Calculated properties

| crystal | space group | system | theory | remark | result |
|---|---|---|---|---|---|
| 3R-molybdenum disulfide | R3m, #160 | -3% (0001) biaxial strain, out-of-plane dimension fixed | PBE+D3(BJ) | - | strain energy 30.82 meV per atom; average in-plane stress (tensile positive) -9.900 GPa |
| GaAlAs2 | R3m | -0.8% biaxial strain in the (0001) plane | DFT (PBEsol) | - | strain energy 1.560 meV per atom; average in-plane stress (tensile positive) -1.312 GPa |
| Al6PAs3Sb2 | P3m1, #156 | -0.8% biaxial strain parallel to (10-10) | SevenNet-l3i5 (machine-learned potential) | - | strain energy 1.078 meV per atom; average in-plane stress (tensile positive) -0.862 GPa |
| TiVC2 | R-3m, #166 | -1% biaxial strain parallel to (11-20) | GFN1-xTB (tight binding) | - | strain energy 2.412 meV per atom; average in-plane stress (tensile positive) -4.388 GPa |
| PdPb4 | Ccce, #68 | uniaxially strained by +1% along [010] | MACE-MPA-0 (machine-learned potential) | - | strain energy 0.293 meV per atom; longitudinal stress in uniaxial tension (+) or compression (−) 0.323 GPa |
| CdCu3O4 | Pm, #6 | +3.6% (001) biaxial strain, out-of-plane dimension fixed | PET-OMat-S (machine-learned potential) | - | strain energy 20.93 meV per atom; average in-plane stress (tensile positive) 6.965 GPa |
| AuCuPd | P2/m | +1.2% shear strain between [100] and [010] | MACE-MPA-0 (machine-learned potential) | - | strain energy 0.401 meV per atom; shear stress component 0.693 GPa |
| MgNiFe4O8 | R3m | +3.38% shear strain between [11-20] and [0001] | rigid-ion Morse (force field) | - | strain energy 1.977 meV per atom; shear stress component 1.848 GPa |
| Cu6SnSb | Pmm2, #25 | under uniaxial strain of +3% in the [001] direction, other dimensions fixed | PBE+D3 | doubtful | strain energy 5.057 meV per atom |
| 4H-silver | P63/mmc, #194 | uniaxially strained by -0.75% along [1-100] | EAM (force field) | - | strain energy 0.246 meV per atom; longitudinal stress in uniaxial tension (+) or compression (−) -0.610 GPa |
| orthorhombic nickel monosilicide | Pnma, #62 | -3% (010) biaxial strain, out-of-plane dimension fixed | DFT (PBEsol) | - | strain energy 27.10 meV per atom; average in-plane stress (tensile positive) -12.81 GPa |
| YMn2O4 | C2/c, #15 | +2% (001) biaxial strain, out-of-plane dimension fixed | SevenNet-0 (machine-learned potential) | not the ground state | strain energy 8.967 meV per atom; average in-plane stress (tensile positive) 5.169 GPa |
| ScInGaN3 | Imm2, #44 | +2.4% (001) biaxial strain, out-of-plane dimension fixed | DFT (PBEsol) | - | strain energy 14.90 meV per atom; average in-plane stress (tensile positive) 7.150 GPa |
| HfCoNiSi2 | I-4m2, #119 | +1.2% shear deformation between [001] and [110] | MACE-MPA-0 (machine-learned potential) | - | strain energy 0.597 meV per atom; shear stress component 1.174 GPa |
| ordered Sn0.25Si0.25Ge0.5 | P31m, #157 | -3% biaxial strain parallel to (0001) | PET-OMat-S (machine-learned potential) | - | strain energy 19.97 meV per atom; average in-plane stress (tensile positive) -4.254 GPa |
| ordered Cd0.5Zn0.5S0.2Te0.8 | Cm, #8 | +2% (100) biaxial strain, out-of-plane dimension fixed | Stillinger-Weber (force field) | - | strain energy 8.761 meV per atom; average in-plane stress (tensile positive) 2.332 GPa |
| CuZr | Pm-3m, #221 | +2% biaxial strain parallel to (111) | EAM (force field) | - | strain energy 9.611 meV per atom; average in-plane stress (tensile positive) 4.401 GPa |
| wurtzite Si0.5Ge0.5 | P63mc, #186 | uniaxially strained by -3.6% along [0001] | DFT (PBEsol) | - | strain energy 16.86 meV per atom; longitudinal stress in uniaxial tension (+) or compression (−) -7.048 GPa |
| ordered HgSe0.5S0.5 | P-4m2, #115 | -3.6% (100) biaxial strain, out-of-plane dimension fixed | Stillinger-Weber (force field) | - | strain energy 30.71 meV per atom; average in-plane stress (tensile positive) -5.441 GPa |
| ordered Hg0.2Zn0.8S0.6Se0.4 | Cm, #8 | +1% biaxial strain parallel to (0001) | WC | - | strain energy 1.597 meV per atom; average in-plane stress (tensile positive) 1.127 GPa |
| ordered Sn0.25Si0.75 | Fmm2, #42 | +1.8% shear deformation between [100] and [001] | GFN1-xTB (tight binding) | - | strain energy 0.645 meV per atom; shear stress component 0.453 GPa |
| Sc3AlN4 | P4/mmm | +2.4% uniaxial strain along [110] | PET-OMAD-S+D3(BJ) (machine-learned potential) | - | strain energy 7.006 meV per atom; longitudinal stress in uniaxial tension (+) or compression (−) 8.634 GPa |
| AlBN2 | P-4m2, #115 | +2% biaxial strain parallel to (110) | MACE-MPA-0 (machine-learned potential) | - | strain energy 6.215 meV per atom; average in-plane stress (tensile positive) 6.001 GPa |
| Na2TaNbO6 | P4/mmm | -4.5% biaxial strain in the (001) plane | PET-OMat-S (machine-learned potential) | - | strain energy 86.21 meV per atom; average in-plane stress (tensile positive) -26.81 GPa |